{"formula": "CdIn₂S₄ (cadmium indium sulfide)", "sg": "Fd3̄m, #227", "xc": "r²SCAN", "direction-averaged hole mass m_h (harmonic mean) [mₑ]": 0.991, "experimental value": "hole mass 0.3 m_e"}
{"formula": "CdZnTe₂", "sg": "P4̄m2, #115", "case": "ε_[001] = -0.8%, uniaxial", "xc": "PBEsol+D3(BJ)", "direction-averaged hole mass m_h (harmonic mean) [mₑ]": 0.188, "ΔE vs. the undeformed cell [meV/atom]": 0.154, "applied uniaxial stress (σ > 0 for tension) [GPa]": -0.208}
{"formula": "CaCdF4", "sg": "P4/mmm", "case": "+0.8% biaxial strain in the (100) plane", "xc": "MS2", "direction-averaged hole mass m_h (harmonic mean) [mₑ]": 2.027}
{"formula": "CdZnS₂", "sg": "P3m1, #156", "case": "biaxially strained by +4.5% in the (0001) plane, cell otherwise fixed", "xc": "PBEsol", "direction-averaged hole mass m_h (harmonic mean) [mₑ]": 0.363}
{"formula": "InGa₃AlP₅", "sg": "R3m, #160", "xc": "r²SCAN", "direction-averaged hole mass m_h (harmonic mean) [mₑ]": 0.317}
{"formula": "SnO2", "sg": "P6222", "xc": "r²SCAN", "remark": "doubtful", "direction-averaged hole mass m_h (harmonic mean) [mₑ]": 6.464}
{"formula": "MgCdZnTe₃", "sg": "P3m1, #156", "case": "biaxial ε_∥ = -0.5%, (0001) plane", "xc": "PBEsol", "direction-averaged hole mass m_h (harmonic mean) [mₑ]": 0.215}
{"formula": "Zn6SSe5", "sg": "P3m1", "xc": "PBEsol", "direction-averaged hole mass m_h (harmonic mean) [mₑ]": 0.285, "arithmetic mean of the Voigt and Reuss shear moduli [GPa]": 28.94, "Young's modulus (Voigt–Reuss–Hill average) [GPa]": 75.82, "elastic tensor component C11 [GPa]": 107.2, "elastic tensor component C12 [GPa]": 50.64}
{"formula": "W₄S₃Se₅", "sg": "Cm, #8", "case": "biaxial ε_∥ = -0.75%, (100) plane", "xc": "GFN1-xTB (tight binding)", "direction-averaged hole mass m_h (harmonic mean) [mₑ]": 0.767, "ΔE vs. the undeformed cell [meV/atom]": 1.375, "average in-plane stress (tensile positive) [GPa]": -1.657}
{"formula": "MoWO₆", "sg": "P4mm, #99", "xc": "LAK", "remark": "doubtful", "direction-averaged hole mass m_h (harmonic mean) [mₑ]": 1.610}
{"formula": "MgZnO2", "sg": "Cm", "case": "+4.5% uniaxial strain along [010]", "xc": "PBE", "direction-averaged hole mass m_h (harmonic mean) [mₑ]": 1.101, "ΔE vs. the undeformed cell [meV/atom]": 8.210, "applied uniaxial stress (σ > 0 for tension) [GPa]": 4.687}
{"formula": "cotunnite-type calcium hydride", "xc": "PBE", "direction-averaged hole mass m_h (harmonic mean) [mₑ]": 1.823}
{"formula": "NaAu₇O₄", "sg": "C2/m, #12", "xc": "r²SCAN", "direction-averaged hole mass m_h (harmonic mean) [mₑ]": 0.436}
{"formula": "GaAl₃As₃Sb", "sg": "Cm, #8", "case": "strained +3% in shear between [001] and [010]", "xc": "LDA", "direction-averaged hole mass m_h (harmonic mean) [mₑ]": 0.178, "ΔE vs. the undeformed cell [meV/atom]": 2.791, "τ_shear [GPa]": 1.252}
{"formula": "LuAlTa₂Se₈", "sg": "Cm, #8", "xc": "PBEsol", "direction-averaged hole mass m_h (harmonic mean) [mₑ]": 0.468}
{"formula": "CsRbGe₂Cl₆", "sg": "Pm, #6", "case": "+1.6% [100] uniaxial strain, lateral dimensions fixed", "xc": "PBEsol", "remark": "doubtful", "direction-averaged hole mass m_h (harmonic mean) [mₑ]": 2.286}
{"formula": "La₂YScO₆", "sg": "P3m1, #156", "xc": "PBE", "direction-averaged hole mass m_h (harmonic mean) [mₑ]": 4.180}
{"formula": "K₂TaNbO₆", "sg": "P4/mmm, #123", "case": "strained +4.5% in shear between [110] and [001]", "xc": "WC", "remark": "doubtful", "direction-averaged hole mass m_h (harmonic mean) [mₑ]": 1.494}
{"formula": "LaScTa₂O₈", "sg": "Cm, #8", "case": "ε_[100] = -2%, uniaxial", "xc": "BLYP", "remark": "doubtful", "direction-averaged hole mass m_h (harmonic mean) [mₑ]": 3.594}
{"formula": "Mg2TlInH6", "sg": "P4/mmm", "case": "+3.6% biaxial strain in the (100) plane, other dimensions held", "xc": "PBE", "direction-averaged hole mass m_h (harmonic mean) [mₑ]": 0.407, "ΔE vs. the undeformed cell [meV/atom]": 8.032, "average in-plane stress (tensile positive) [GPa]": 2.748}
{"formula": "Sn₄SSeTe₂", "sg": "Pm, #6", "xc": "r²SCAN", "direction-averaged hole mass m_h (harmonic mean) [mₑ]": 0.176}
{"formula": "TaVO₅", "sg": "P2₁/m, #11", "case": "biaxial ε_∥ = +1.5%, (010) plane", "xc": "PBEsol", "direction-averaged hole mass m_h (harmonic mean) [mₑ]": 2.571, "ΔE vs. the undeformed cell [meV/atom]": 4.344, "average in-plane stress (tensile positive) [GPa]": 3.739}
{"formula": "HfZrO₄ (HZO)", "sg": "Pc, #7", "case": "biaxial ε_∥ = -1%, (010) plane", "xc": "PBEsol", "direction-averaged hole mass m_h (harmonic mean) [mₑ]": 2.071, "ΔE vs. the undeformed cell [meV/atom]": 3.118, "average in-plane stress (tensile positive) [GPa]": -4.179}
{"formula": "MgGeO₃ (magnesium metagermanate)", "sg": "P4mm, #99", "xc": "PBE+D3(BJ)", "remark": "doubtful", "direction-averaged hole mass m_h (harmonic mean) [mₑ]": 1.181}